First-principles data

With DFT-r2SCAN, we obtain for Si_B in a sheet of BN (x_Si = 6.25%) (remark: doubtful) an electron affinity of 2.4 eV.

With DFT-PBEsol, we obtain for the (10-11) surface of PtTe (R-3m) (10.1 Å film) a work function of 4.8 eV.

With BLYP, we obtain for the (001) surface of BiAsO4 (I41/a) (11.6 Å film) an ionization energy of 7.1 eV.

Calculations on HfZr2TiN4 (P4/mmm) with DFT-PBE yield a formation energy of -1.7 eV/atom.

In experiments on the (110) surface of InP (F-43m), the ionisation energy is 5.69 eV (zincblende, (110) face, 300 K, photoemission). With HSE06@PBE, we obtain for a (110)-oriented surface of ZB InP (t_film = 8.4 Å) an ionization energy of 5.6 eV.

With DFT-PBEsol, we obtain for a (001)-oriented surface of zirconium titanium nitride (Zr2TiN3) (#71) (t_film = 14.1 Å) a surface energy of 2.9 J/m2.

With DFT-PBEsol, we obtain for Ce_La in lanthanum aluminum oxide (LaAlO3) (#74) (x_Ce = 25%) a lattice constant a of 5.331 Å, a lattice constant b of 7.527 Å, a lattice constant c of 5.358 Å, a mean distance from the doped site to its 12 nearest neighbours of 2.668 Å and a change in volume per atom of -0.360 %.

With DFT-r2SCAN, we obtain for a (010) film of AuSe (about 8 Å thick, with Ag for the outermost Au) an ionization energy of 4.6 eV.

Calculations on neutral Pd_Ni in palladium nickel silicide (PdNiSi2) (#31) (32-site supercell) with DFT-PBEsol yield a density of states within about 0.4 eV of the Fermi level of 0.282 states/eV per atom.

With DFT-PBEsol, we obtain for an isolated sheet of cobalt nickel oxide (CoNiO4) (#10) (1 monolayer) a calculated band gap of 0.0 eV.

Calculations on a (110)-oriented surface of RuFe intermetallic (#221) (t_film = 8.4 Å) with DFT-PBE yield a density of states within about 0.2 eV of the Fermi level of 1.505 states/eV per atom, a spin polarisation near the Fermi level of -4.56 % and a largest spin moment on one atom of 2.812 μB.

Calculations on a neutral N vacancy (site 3 of 4) in Al5InN6 (P2/m) (24-atom cell) with DFT-PBE yield a calculated widest gap near the Fermi level of 1.955 eV and a calculated gap between filled and empty levels of 0.000 eV.

Measurements on the (111) surface of Ag (Fm-3m) find a work function of 4.5 eV (single crystal, (111) face, 298 K, UPS secondary electron cutoff). With r²SCAN+D3(BJ), we obtain for a (111)-oriented surface of Ag (#225) (t_film = 12.0 Å) a work function of 4.5 eV.

With RPBE, we obtain for the (010) surface of CoNiGeSi (Pmc21) (17.5 Å film) (remark: doubtful: it includes the strain energy of another functional's geometry) a surface energy of 1.7 J/m2.

Calculations on Br_Te (site 3 of 6) in Bi3SbTe6 (#8) (1 in every 18 substituted) with PBE+D3(BJ) yield a substitution energy of -0.4 eV.

With WC, we obtain for hafnium tungsten oxide (HfWO5) (#26) (remark: doubtful: it includes the strain energy of another functional's geometry) a formation energy of -2.6 eV/atom.